compound  system  theory  remark  result
amorphous In-Ga-Zn oxide (In:Ga:Zn = 2:3:1)  O atom (bonded to 2 In and 1 Ga; 3.22 Å from the defect) at interstitial H (charge +1; as a hydroxyl; nearest metals Ga at 2.4 Å, Zn at 2.8 Å, In at 2.8 Å, In at 3.4 Å and In at 3.5 Å)  LAK on r²SCAN geometries  such values missed their lab check; a learned potential made the glass  C_Q(¹⁷O) 4.71 MHz
In₂O₃ in the amorphous phase  O atom (bonded to 3 In; 3.95 Å from the defect) at an O vacancy (charge +2; the missing O was bonded to 3 In; nearest metals In at 2.1 Å, In at 2.1 Å, In at 2.3 Å, In at 3.5 Å and In at 3.6 Å)  r2SCAN  such values missed their lab check; a learned potential made the glass; includes a lasting rearrangement of the glass  C_Q(¹⁷O) 5.20 MHz; asymmetry parameter of the nuclear quadrupole interaction 0.71
amorphous In-Ga-Zn-O (In:Ga:Zn = 4:1:1)  O atom (bonded to 2 In, 1 Ga and 1 Zn; 2.45 Å from the defect) at interstitial H (charge -1; as H on metal; nearest metals Zn at 1.8 Å, In at 1.8 Å, In at 2.8 Å, Ga at 2.9 Å and In at 3.0 Å)  r2SCAN  such values missed their lab check; a learned potential made the glass; usually not the lowest form at this charge  C_Q(¹⁷O) 2.14 MHz; asymmetry parameter of the nuclear quadrupole interaction 0.34
amorphous InGaZnO₄ with a low mass density of 5.24 g cm⁻³  O atom (bonded to 1 Ga and 2 Zn; to 1 In, 1 Ga and 1 Zn without the defect; 2.87 Å from the defect) at interstitial H (charge -1; as a hydroxyl; nearest metals Zn at 2.4 Å, Ga at 2.6 Å, In at 2.6 Å, In at 2.7 Å and Ga at 2.9 Å)  HSE06 on r²SCAN geometries  such values missed their lab check; a learned potential made the glass; metals trap two of the electrons, and in HSE06 such forms are almost never as stable as charge +1; the sign means little, as η is near 1  C_Q(¹⁷O) -4.00 MHz
amorphous Ga-Zn-O with Ga:Zn = 1:2  O atom (bonded to 2 Ga and 1 Zn at 1.82 to 1.95 Å), quenched, defect-free, sample ID 2  HSE06 on r²SCAN geometries  such values missed their lab check; a learned potential made the glass  C_Q(¹⁷O) 5.22 MHz
amorphous In-Zn-O with In:Zn = 1:5  O atom (bonded to 2 In and 2 Zn; 3.68 Å from the defect) at an O vacancy (charge 0; the missing O was bonded to 1 In and 3 Zn; nearest metals Zn at 1.7 Å, Zn at 1.8 Å, Zn at 2.1 Å, In at 2.2 Å and Zn at 2.9 Å)  LAK on r²SCAN geometries  such values missed their lab check; a learned potential made the glass; it may ionize in a larger cell  C_Q(¹⁷O) -2.97 MHz
amorphous In-Ga-Zn-O (In:Ga:Zn = 3:1:2)  O atom (bonded to 3 In; 2.90 Å from the defect) at interstitial H (charge -1; as H on metal; nearest metals In at 1.7 Å, Ga at 2.9 Å, In at 3.0 Å, In at 3.4 Å and In at 3.4 Å)  r2SCAN  such values missed their lab check; a learned potential made the glass; usually not the lowest form at this charge  C_Q(¹⁷O) 3.88 MHz; asymmetry parameter of the nuclear quadrupole interaction 0.86
amorphous In-Ga-O with In:Ga = 1:1  O atom (bonded to 2 In and 1 Ga; 3.41 Å from the defect) at an O vacancy (charge +2; the missing O was bonded to 1 In and 2 Ga; nearest metals Ga at 2.3 Å, Ga at 2.3 Å, Ga at 2.6 Å, Ga at 2.8 Å and In at 3.1 Å)  HSE06 on r²SCAN geometries  such values missed their lab check; a learned potential made the glass  C_Q(¹⁷O) 6.29 MHz
amorphous In-Zn-O with In:Zn = 2:1  O atom (bonded to 4 In; 3.73 Å from the defect) at interstitial H (charge +1; as a hydroxyl; nearest metals In at 2.4 Å, In at 2.7 Å, In at 2.8 Å, In at 2.9 Å and In at 3.3 Å)  HSE06 on r²SCAN geometries  such values missed their lab check; a learned potential made the glass  C_Q(¹⁷O) -2.63 MHz
amorphous In-Ga-Zn-O (In:Ga:Zn = 1:1:4)  O atom (bonded to 1 In and 3 Zn at 1.97 to 2.16 Å), quenched, defect-free, sample ID 3  HSE06 on r²SCAN geometries  such values missed their lab check; a learned potential made the glass  C_Q(¹⁷O) 2.31 MHz
amorphous In-Ga-Zn oxide (In:Ga:Zn = 1:3:2)  O atom (bonded to 1 Ga and 3 Zn at 1.88 to 2.10 Å), defect-free, quenched sample 5  LAK on r²SCAN geometries  such values missed their lab check; a learned potential made the glass  C_Q(¹⁷O) 2.69 MHz
amorphous In-Zn-O with In:Zn = 1:3  O atom (bonded to 1 In and 3 Zn; 3.37 Å from the defect) at interstitial H (charge +1; as a hydroxyl; nearest metals Zn at 2.1 Å, Zn at 2.4 Å, In at 2.6 Å, In at 2.7 Å and Zn at 2.7 Å)  HSE06 on r²SCAN geometries  such values missed their lab check; a learned potential made the glass; includes a lasting rearrangement of the glass  C_Q(¹⁷O) -2.27 MHz
amorphous In-Ga oxide (In:Ga = 3:1)  O atom (bonded to 2 In and 1 Ga at 1.83 to 2.31 Å), defect-free, quenched sample 1  r2SCAN  such values missed their lab check; a learned potential made the glass  C_Q(¹⁷O) 4.75 MHz; asymmetry parameter of the nuclear quadrupole interaction 0.84
amorphous Ga-Zn-O with Ga:Zn = 5:1  O atom (bonded to 3 Ga; 2.55 Å from the defect) at interstitial H (charge -1; as H on metal; nearest metals Ga at 1.6 Å, Ga at 2.5 Å, Ga at 2.8 Å, Ga at 3.0 Å and Ga at 3.3 Å)  r2SCAN  such values missed their lab check; a learned potential made the glass; usually not the lowest form at this charge  C_Q(¹⁷O) 4.86 MHz; asymmetry parameter of the nuclear quadrupole interaction 0.65
amorphous In-Ga-Zn-O (In:Ga:Zn = 2:1:2)  O atom (bonded to 2 In and 2 Zn; 3.23 Å from the defect) at an O vacancy (charge 0; the missing O was bonded to 2 In and 2 Zn; nearest metals Zn at 1.6 Å, Zn at 1.7 Å, In at 1.9 Å, In at 2.6 Å and Ga at 3.4 Å)  HSE06 on r²SCAN geometries  such values missed their lab check; a learned potential made the glass  C_Q(¹⁷O) 1.84 MHz
amorphous In-Ga-Zn-O (In:Ga:Zn = 1:4:1)  O atom (bonded to 1 In and 3 Ga at 1.87 to 2.62 Å), quenched, defect-free, sample ID 2  LAK on r²SCAN geometries  such values missed their lab check; a learned potential made the glass  C_Q(¹⁷O) 4.02 MHz
amorphous In-Ga-Zn-O (In:Ga:Zn = 5:1:6)  O atom (of a hydroxyl; neighbours Zn at 2.07 Å (which has 4 O), Zn at 2.11 Å (4 O), In at 2.23 Å (5 O); H at 0.992 Å; 0.99 Å from the defect) at interstitial H (charge -1; as a hydroxyl; nearest metals Zn at 2.1 Å, In at 2.4 Å, Zn at 2.5 Å, Zn at 2.6 Å and Zn at 2.9 Å)  r2SCAN  such values missed their lab check; a learned potential made the glass; the structure isn't a minimum in HSE06; it may ionize in a larger cell; metals trap two of the electrons, and in HSE06 such forms are almost never as stable as charge +1; includes a lasting rearrangement of the glass  C_Q(¹⁷O) -4.22 MHz; asymmetry parameter of the nuclear quadrupole interaction 0.46
Ga₂O₃ in the amorphous phase  O atom (bonded to 4 Ga at 1.94 to 2.06 Å), quenched, defect-free, sample ID 2  r²SCAN with semicore states  such values missed their lab check; a learned potential made the glass  C_Q(¹⁷O) -1.97 MHz
amorphous In-Zn oxide (In:Zn = 1:2)  O atom (bonded to 3 In and 1 Zn; 3.90 Å from the defect) at interstitial H (charge -1; as a hydroxyl; nearest metals Zn at 2.4 Å, In at 2.4 Å, In at 2.8 Å, Zn at 3.0 Å and In at 3.0 Å)  LAK on r²SCAN geometries  such values missed their lab check; a learned potential made the glass; it may ionize in a larger cell; metals trap two of the electrons, and in HSE06 such forms are almost never as stable as charge +1  C_Q(¹⁷O) -2.43 MHz
amorphous In-Ga-Zn-O (In:Ga:Zn = 2:1:1)  O atom (bonded to 2 In and 1 Ga; to 3 In and 1 Ga without the defect; 2.81 Å from the defect) at interstitial H (charge -1; as a hydroxyl; nearest metals In at 2.6 Å, In at 2.6 Å, Ga at 2.6 Å, In at 3.0 Å and In at 3.1 Å)  LAK on r²SCAN geometries  such values missed their lab check; a learned potential made the glass; it may ionize in a larger cell; metals trap two of the electrons, and in HSE06 such forms are almost never as stable as charge +1; includes a lasting rearrangement of the glass  C_Q(¹⁷O) -3.43 MHz
amorphous In-Zn-O with In:Zn = 1:1  O atom (bonded to 3 In and 1 Zn; 3.46 Å from the defect) at interstitial H (charge -1; as H on metal; nearest metals In at 1.7 Å, In at 1.9 Å, In at 2.7 Å, In at 2.8 Å and In at 3.4 Å)  LAK on r²SCAN geometries  such values missed their lab check; a learned potential made the glass; usually not the lowest form at this charge  C_Q(¹⁷O) -1.24 MHz
amorphous In-Ga-Zn-O (In:Ga:Zn = 2:2:1)  O atom (bonded to 2 In and 1 Ga; 3.93 Å from the defect) at interstitial H (charge -1; as a hydroxyl; nearest metals Ga at 2.3 Å, In at 2.5 Å, In at 2.7 Å, In at 2.9 Å and Zn at 3.2 Å)  LAK on r²SCAN geometries  such values missed their lab check; a learned potential made the glass; metals trap two of the electrons, and in HSE06 such forms are almost never as stable as charge +1  C_Q(¹⁷O) 4.29 MHz